BLYP run on Ta2Ru3IrAl2 (P4mm), (110) surface, 10.8 Å film finished: work function = 3.99 eV
r2SCAN+D3(BJ)-ATM run on zeta-V4C3, (10-11)-oriented surface, slab thickness = 10.0 Å finished: work function = 4.77 eV
HSE06 hybrid DFT run on Mo4W5 (I4/mmm, No. 139), (100)-oriented surface, slab thickness = 14.1 Å finished: work function = 3.96 eV
r2SCAN meta-GGA run on ZnNb2Hf2 (I4/mmm, No. 139), (110)-oriented surface, slab thickness = 4.7 Å finished: work function = 4.41 eV
HSE06 hybrid DFT run on Al3AgNi2 (P4/mmm, No. 123), (110)-oriented surface, slab thickness = 6.1 Å (remark: doubtful) finished: work function = 4.66 eV
r2SCAN+SOC run on PtIrTiMg (I-4m2, No. 119), (100)-oriented surface, slab thickness = 4.1 Å finished: work function = 4.22 eV
r2SCAN+D3(BJ) run on GaZn2La3 (Cmmm, No. 65), (100)-oriented surface, slab thickness = 10.5 Å finished: work function = 2.87 eV
r2SCAN+D3(BJ)+SOC run on PdMoHf2 (Fm-3m, No. 225), (110)-oriented surface, slab thickness = 4.6 Å finished: work function = 4.12 eV
r2SCAN meta-GGA run on Pd4LaCaGe2 (P-6m2, No. 187), (11-20)-oriented surface, slab thickness = 4.3 Å finished: work function = 3.42 eV
DFT (PBEsol) run on Nb2TaSi2 (P4/mbm, No. 127), (100)-oriented surface, slab thickness = 13.4 Å finished: work function = 4.34 eV
DFT (PBEsol) run on PdMoTa2 (P4/mmm, No. 123), (110)-oriented surface, slab thickness = 11.4 Å finished: work function = 4.68 eV
r2SCAN meta-GGA run on Al5Ni2Rh2Ir (P4/mmm, No. 123), (110)-oriented surface, slab thickness = 8.3 Å finished: work function = 4.84 eV